{"compound": "MgTlO6Br", "space_group": "P312", "method": "SCAN", "density of electronic states g(E) within roughly 0.4 eV on either side of the Fermi level [states/eV per atom]": 0.454}
{"compound": "AgNi8In3", "space_group": "R3m", "method": "DFT-PBEsol", "density of electronic states g(E) within roughly 0.4 eV on either side of the Fermi level [states/eV per atom]": 1.090}
{"compound": "Cu3AgO4", "space_group": "P2", "method": "DFT-HSE06", "remark": "doubtful: the average over energy may be far from the value at the Fermi level itself, and can even change the other way", "density of electronic states g(E) within roughly 0.4 eV on either side of the Fermi level [states/eV per atom]": 0.358}
{"compound": "Sr2ScRuO6", "space_group": "P4/mmm", "system": "P4/mmm ordering, 33% unlike pairs", "method": "DFT-PBEsol", "density of electronic states g(E) within roughly 0.4 eV on either side of the Fermi level [states/eV per atom]": 0.560, "energy relative to the Fm-3m ordering [meV per atom]": 106.4}
{"compound": "Nb4SiC3", "space_group": "P63/mmc", "system": "on the lattice of Nb4GaC3", "method": "DFT-r2SCAN", "density of electronic states g(E) within roughly 0.4 eV on either side of the Fermi level [states/eV per atom]": 0.462}
{"compound": "La2NiSb", "space_group": "Pnma", "system": "-1% axial strain in the [001] direction", "method": "DFT-HSE06", "density of electronic states g(E) within roughly 0.4 eV on either side of the Fermi level [states/eV per atom]": 0.604, "strain-induced change in total energy [meV per atom]": 0.405, "uniaxial stress (tension positive) [GPa]": -0.494}
{"compound": "CuAuLi8", "space_group": "I41/a", "system": "+1% biaxial strain in the (001) plane", "method": "DFT-r2SCAN", "density of electronic states g(E) within roughly 0.4 eV on either side of the Fermi level [states/eV per atom]": 0.346}
{"compound": "Ni6CuAgGa4", "space_group": "I4/mmm", "system": "+3% (100) biaxial strain", "method": "DFT-PBEsol", "density of electronic states g(E) within roughly 0.4 eV on either side of the Fermi level [states/eV per atom]": 0.518, "strain-induced change in total energy [meV per atom]": 17.11, "half-trace of the in-plane stress tensor (compression negative) [GPa]": 7.054}
{"compound": "PdPt3Se8", "space_group": "R-3", "method": "GFN1-xTB (tight binding)", "density of electronic states g(E) within roughly 0.4 eV on either side of the Fermi level [states/eV per atom]": 0.470}
{"compound": "Ti5Co6Cu", "space_group": "Immm", "method": "r²SCAN+rVV10", "density of electronic states g(E) within roughly 0.4 eV on either side of the Fermi level [states/eV per atom]": 0.833}
{"compound": "Pt5S5O3", "space_group": "Cm", "method": "DFT-PBEsol", "density of electronic states g(E) within roughly 0.4 eV on either side of the Fermi level [states/eV per atom]": 0.339}
{"compound": "Au8Zn2Tl", "space_group": "C2/m", "method": "HISS", "density of electronic states g(E) within roughly 0.4 eV on either side of the Fermi level [states/eV per atom]": 0.220}
{"compound": "MgY2Ag", "space_group": "P4mm", "method": "DFT-PBEsol", "density of electronic states g(E) within roughly 0.4 eV on either side of the Fermi level [states/eV per atom]": 1.027}
{"compound": "Ba2MnSe4", "space_group": "Fmmm", "system": "-2% axial strain in the [100] direction", "method": "DFT-r2SCAN", "remark": "not the ground state; doubtful: the average over energy may be far from the value at the Fermi level itself, and can even change the other way", "density of electronic states g(E) within roughly 0.4 eV on either side of the Fermi level [states/eV per atom]": 0.661}
{"compound": "Sc6Zr3SO2", "space_group": "C2/m", "method": "DFT-HSE06", "density of electronic states g(E) within roughly 0.4 eV on either side of the Fermi level [states/eV per atom]": 0.603}
{"compound": "PbSi3", "space_group": "P3m1", "method": "DFT-r2SCAN", "density of electronic states g(E) within roughly 0.4 eV on either side of the Fermi level [states/eV per atom]": 0.169}